First-principles data

DFT (r2SCAN) predicts that Re on Cu's site at the extrinsic stacking fault on (111) in Cu in Fm-3m (remark: this method missed its lab check) has a change in the fault energy per 1% of sites (estimated for a dilute random solution) of 5.0 mJ/m².
DFT (r2SCAN) predicts that Sn on Pt's site at the intrinsic stacking fault on (111) in Pt in No. 225 (remark: this method missed its lab check) has a change in the fault energy per 1% of sites (estimated for a dilute random solution) of -7.2 mJ/m².
r²SCAN (VASP) predicts that Pt on Al's site at the intrinsic stacking fault on (111) in Al in No. 225 (remark: this method missed its lab check) has a change in the fault energy per 1% of sites (estimated for a dilute random solution) of 5.3 mJ/m².
r²SCAN (VASP) gives Ge on Au's site at the intrinsic stacking fault on (111) in Au in No. 225 (remark: this method missed its lab check) a change in the fault energy per 1% of sites (estimated for a dilute random solution) of -3.3 mJ/m².
DFT (r2SCAN) gives Bi on Zr's site at the I2 stacking fault on (0001) in Zr in No. 194 (remark: this method missed its lab check) a change in the fault energy per 1% of sites (estimated for a dilute random solution) of -27.0 mJ/m².
DFT (r2SCAN) predicts that Si on Ir's site at the coherent twin boundary on (111) in Ir in Fm-3m (remark: this method missed its lab check) has a change in the fault energy per 1% of sites (estimated for a dilute random solution) of -6.9 mJ/m².
DFT (r2SCAN) predicts that Be on Rh's site at the coherent twin boundary on (111) in Rh in No. 225 (remark: this method missed its lab check) has a change in the fault energy per 1% of sites (estimated for a dilute random solution) of -6.4 mJ/m².
DFT (r2SCAN) gives Be on Ru's site at the I1 stacking fault on (0001) in Ru in No. 194 (remark: this method missed its lab check; the reference site may not be converged) a change in the fault energy per 1% of sites (estimated for a dilute random solution) of -9.6 mJ/m².